BaAl2ZrO6 [R32] / DFT (PBE) / crystal density: 5.603 g/cm3 / average nearest-neighbor distance: 2.017 Å / unit-cell edge length a: 5.401 Å / unit-cell parameter c: 13.32 Å / ⟨d⟩ from the Ba site to its 3 NNs: 2.517 Å